Calculated properties

CoH₆KPb in No. 8; MGGAC (remark: doubtful); effective mass of electrons 0.91 m₀
magnesium orthogermanate in No. 12; LDA; effective mass of electrons 0.33 m₀